Computed values

## trigonal SrNiTeO6 (P312, no. 149), +3.6% equibiaxial strain in (0001)
r2SCAN+rVV10 results
energy relative to the unstrained cell: 28.40 meV/atom
mean in-plane stress, positive in tension: 9.401 GPa